First-principles data

* In2Ga2AlP5 in Cm, neutral P vacancy (next to 1 Al and 3 In), 30-atom cell: PBE mean outward shift of the defect site's first shell of neighbours -0.287 Å, largest shift of a host atom 0.537 Å